First-principles data

r²SCAN gives the iron chromium sulfide Fe3Cr12S20 (space group P-1, No. 2) a shear modulus of 48.3 GPa, a Young modulus of 120 GPa, a Poisson's coefficient ν of 0.25, a mass density of 4.01 g/cm^3, a bulk modulus −V(∂P/∂V) of 78.5 GPa and an A^U of 0.29.

r²SCAN gives the Au-Zn-Al compound Au4Zn5Al (space group C2/m, No. 12) a shear modulus of 17.8 GPa, a Young modulus of 50.9 GPa, a Poisson's coefficient ν of 0.43, a mass density of 12.2 g/cm^3, a bulk modulus −V(∂P/∂V) of 121 GPa and an A^U of 10.

r2SCAN+U predicts that the yttrium copper cobalt oxide YCu4Co3O12 (space group Im-3, No. 204) has a shear modulus of 90.0 GPa, a Young modulus of 236 GPa, a Poisson's coefficient ν of 0.31, a mass density of 6.22 g/cm^3, a bulk modulus −V(∂P/∂V) of 210 GPa and an A^U of 0.10.

r²SCAN predicts that ZrTiCr4 (space group P-3m1) has a shear modulus of 53.0 GPa, a Young modulus of 139 GPa, a Poisson's coefficient ν of 0.31, a mass density of 6.65 g/cm^3, a bulk modulus −V(∂P/∂V) of 120 GPa and an A^U of 0.08.

r²SCAN predicts that the Ni-Hf-Ga compound Ni2HfGa (space group P63/mmc, No. 194) has a shear modulus of 77.7 GPa, a Young modulus of 203 GPa, a Poisson's coefficient ν of 0.31, a mass density of 10.8 g/cm^3, a bulk modulus −V(∂P/∂V) of 174 GPa and an A^U of 0.07.

r²SCAN predicts that AsCa2PZn (space group P21/m, No. 11) has a shear modulus of 28.2 GPa, a Young modulus of 72.6 GPa, a Poisson's coefficient ν of 0.28, a mass density of 3.62 g/cm^3, a bulk modulus −V(∂P/∂V) of 56.0 GPa and an A^U of 0.67.

r²SCAN predicts that Ti6P2O (space group C2/m) has a shear modulus of 96.4 GPa, a Young modulus of 243 GPa, a Poisson's coefficient ν of 0.26, a mass density of 4.89 g/cm^3, a bulk modulus −V(∂P/∂V) of 169 GPa and an A^U of 0.18.

r2SCAN+rVV10 predicts that palladium diselenide (space group P21/c, No. 14) has a shear modulus of 21.0 GPa, a Young modulus of 54.0 GPa, a Poisson's coefficient ν of 0.29, a mass density of 6.68 g/cm^3, a bulk modulus −V(∂P/∂V) of 31.4 GPa and an A^U of 12. Measurements on PdSe2 (distorted pyrite-type orthorhombic, Pbca) find a density of 6.77 g/cm³.